Calculations on a slab model of the antipolar orthorhombic Pbca Hf₀.₅Zr₀.₅O₂ (011) surface (free-standing, 5 cation layers) (hkl relative to a 10.0 Å × 5.2 Å × 5.1 Å cell, alternating Hf and Zr cation planes, unpassivated) with r²SCAN+rVV10 (remark: not checked against measurements; it may have no barrier to the lower form; only metastable) yield a mean d(M–O_2c) on the lower-E_vac face of 2.06 angstrom, an average Bader charge of O bonded to 2 cations at the surface with the lower vacuum level of -1.30 e, a mean d(M–O_3c) on the lower-E_vac face of 2.16 angstrom and an average Bader charge of O bonded to 3 cations at the surface with the lower vacuum level of -1.31 e.
With r²SCAN+rVV10, we obtain for a free-standing (001) film of 5 cation layers cut from monoclinic (P21/c) HfO2 (bare) (remark: not checked against measurements) a mean bond length of surface oxygen with 2 cation neighbours of 2.03 angstrom, a ⟨q_Bader⟩ of surface O_2c of -1.27 e, a mean bond length of surface oxygen with 3 cation neighbours of 2.04 angstrom, a ⟨q_Bader⟩ of surface O_3c of -1.27 e, a mean bond length of surface oxygen with 4 cation neighbours of 2.23 angstrom and a ⟨q_Bader⟩ of surface O_4c of -1.36 e.
With r²SCAN+rVV10, we obtain for a substrate-free ZrO₂ film with a thickness of 3 cation layers, cut parallel to the (001) plane of the polar Pca21 crystal (c as the polar axis, unpassivated, surface polarity assigned as cleaved) (remark: not checked against measurements; the film left that phase as it relaxed, and what it became depends on the search) a mean cation–O bond length for 2-coordinate O on the positively polarized surface of 2.03 angstrom, an average Bader charge on O atoms bonded to 2 cations at the positively polarized surface of -1.28 e, a mean cation–O bond length for 3-coordinate O on the positively polarized surface of 2.11 angstrom and an average Bader charge on O atoms bonded to 3 cations at the positively polarized surface of -1.33 e.